Calculated properties

We ran DFT-r2SCAN on ThB2O5 in C2/c (at 300 K) and found that its frequency below which heat is carried (90%) is 166 cm-1.

We ran r2SCAN+U on WP3O9 in Cc (at 300 K) and found that its frequency below which heat is carried (50%) is 42 cm-1 and its frequency below which heat is carried (90%) is 358 cm-1.

We ran r2SCAN+rVV10 on Au3La3Sb4 in I-43d (at 600 K) and found that its frequency below which heat is carried (50%) is 26 cm-1.

When MnSeO4·H2O in C2/c (at 300 K) is calculated with r2SCAN+U, the frequency below which heat is carried (90%) is 173 cm-1.

We ran DFT-r2SCAN on CoSb3 in Im-3 (at 300 K) and found that its frequency below which heat is carried (50%) is 45 cm-1 and its frequency below which heat is carried (90%) is 97 cm-1.